Computed values

| Crystal | Case | Functional | Remark | Segregation energy from a substitutional site in bulk NiAl (negative if bound) [eV] |
|---|---|---|---|---|
| S on an Al site at the Σ7 (321)[-111] symmetric tilt grain boundary of CsCl-structured NiAl | one Al atom replaced by solute per 0.92 nm² of GB, 2.1 Å from the boundary plane | r2SCAN | not checked against measurements | -0.80 |